HSE06 gives Si on C's site near the interface of nitrided SiO2 on 4H-SiC(11-20) (5.3 Å into the 4H-SiC from interface 2, at a site bonded to 4 Si) (remark: one site in one model; this method missed its lab check) an isotropic HFCC (29Si) of the atom with the largest spin population, charge state +2 of -0.5 MHz.
HSE06 predicts that a Si dangling bond (backed by two O and one Si) with added O near the interface of SiO2 on Si(001) (model 2) (in the amorphous SiO2, 0.9 Å away from interface 1) (remark: one site in one model; the passivant also bonds to other atoms; this method missed its lab check) has an isotropic HFCC (29Si) of the atom with the largest spin population, charge state 0 of -262.4 MHz.